Crystal & Space group & System & Theory & Remark & Result \\
\hline
rhombohedral LaAgAl$_4$Ge$_2$ & R$\bar{3}$m & neutral Ge vacancy, 32 atoms/cell & DFT-PBEsol & - & density of states within about 0.4 eV of the Fermi energy 0.297 states/eV per atom \\
NbIr4Al5 & P4/mmm & (101) surface, 8.7 Å film & DFT-PBEsol & - & WF 4.33 eV \\
monoclinic ordered Sc$_{0.625}$Al$_{0.375}$N & P2/m & substitutional O impurity at the N site (site 2 of 4), 1/16 substitution & DFT-r2SCAN & - & lattice parameter a 6.109 Å; length of lattice vector b 3.058 Å; length of lattice vector c 8.760 Å; mean dopant-site bond length (CN = 6) 2.232 Å; relative variation of the volume per atom -0.239 % \\
tetragonal LaIr$_2$Zn$_2$B & P4/mmm & neutral La vacancy, 24-atom supercell, referenced to the pure elements & DFT-PBEsol & - & formation energy E$_f$ 3.80 eV \\
orthorhombic La$_6$Sc$_3$Pd$_2$Ir$_{10}$Sb$_9$ & C222 & two dopants in close proximity & optPBE-vdW & - & density of states within about 0.4 eV of the Fermi energy 0.679 states/eV per atom \\
orthorhombic ordered Ta$_{0.9375}$Nb$_{0.0625}$ & Cmmm & - & DFT-PBEsol & - & density of states within about 0.4 eV of the Fermi energy 1.331 states/eV per atom \\
monoclinic Bi$_2$Sb$_4$Se$_3$Te$_6$ & Cm & - & PET-MAD-S 1.6+D3(BJ) (machine-learned potential) & - & E$_{form}$ -0.26 eV per atom \\
monoclinic Sc$_3$InAl$_2$N$_6$ & P2/m & neutral Al vacancy, 24 atoms/cell & DFT-PBEsol & doubtful: this method may have relaxed the cell to another structure than the given one & net spin magnetic moment per cell 0.120 Bohr magnetons; max. atomic spin moment m$_s$ 0.044 Bohr magnetons \\
Hf4CuAg3Ge8 & I-42m & - & PET-OMAD-S (machine-learned potential) & - & shear sound speed (polycrystalline) 2.383 km s⁻¹; elastic-constant Debye temperature T$_D$ 308.1 K \\
tetragonal Ag$_2$HgGeTe$_4$ & I$\bar{4}$2m & (100) slab, 12.7 Å thin film & HSE12s & - & ionization energy 5.94 eV \\
In6Ga2P3As5 & P1 & - & DFT-PBEsol & - & computed E$_{LUMO}$ − E$_{HOMO}$ 0.000 eV \\
tetragonal CsSrF$_3$ & P4/mbm & neutral Cs on the Sr site, 40 atoms/cell & r2SCAN+D3(BJ) & - & net spin magnetic moment per cell 1 Bohr magnetons; max. atomic spin moment m$_s$ 0.170 Bohr magnetons \\
L12 AuCu$_3$ & - & substitutional Ti impurity at the Au site, 1/8 substitution & PET-MAD-S 1.6 (machine-learned potential) & - & energy of substitution 0.00 eV \\
MoCuAl4 & P4/mmm & - & r2SCAN+rVV10 & - & density of states within about 0.4 eV of the Fermi energy 0.478 states/eV per atom \\
trigonal ordered MoS$_{0.25}$Se$_{1.5}$Te$_{0.25}$ & P3m1 & - & sX-LDA & - & computed largest energy gap near the Fermi level 0.492 eV; computed E$_{LUMO}$ − E$_{HOMO}$ 0.492 eV \\
monoclinic In$_3$AsSb$_2$ & C2/m & substitutional P impurity at the Sb site (next to 5 In and 1 Sb), 1/8 substitution & r2SCAN+SOC & - & density of states within about 0.4 eV of the Fermi energy 0.350 states/eV per atom \\
Ca2Sc2Sb2P & I4/mmm & neutral Sc vacancy, 35-atom cell & DFT-PBEsol & - & density of states within about 0.4 eV of the Fermi energy 0.449 states/eV per atom \\
TiCu2Al & Fm-3m & V substituting for Ti, 25% V & DFT-r2SCAN & - & density of states within about 0.4 eV of the Fermi energy 0.436 states/eV per atom; DOS spin polarization near E$_F$ 24.73 %; max. atomic spin moment m$_s$ 2.184 Bohr magnetons \\
V2Ir3Pt3 & P-6m2 & Mo substituting for V (site 2 of 2), 1 in 6 & MS1 & doubtful: it includes the strain energy of another functional's geometry & energy of substitution 0.98 eV \\
hexagonal SrPtZn & P6$_3$/mmc & substitutional Mg impurity at the Zn site, 1/8 substitution & vdW-DF2 & doubtful: it includes the strain energy of another functional's geometry & energy of substitution 0.01 eV \\
monoclinic Tl$_2$HfSe$_3$ & P2$_1$/m & - & DFT-HSE06 & - & computed band gap 1.25 eV \\
monoclinic Pb$_7$Se$_5$Te$_2$ & C2/m & neutral Pb vacancy (site 4 of 4), 42-atom supercell, referenced to the pure elements & optPBE-vdW & doubtful: it includes the strain energy of another functional's geometry & formation energy E$_f$ 2.07 eV \\
hexagonal ordered Sc$_2$In$_{0.5}$Al$_{0.5}$ & P$\bar{6}$m2 & - & MACE-MPA-0 (machine-learned potential) & - & bulk elastic modulus 68 GPa \\
tetragonal RuRh$_5$Pd$_2$ & I4/mmm & neutral Rh vacancy (next to 8 Rh and 4 Ru), 32 atoms/cell & r2SCAN+D3(BJ) & - & density of states within about 0.4 eV of the Fermi energy 1.323 states/eV per atom \\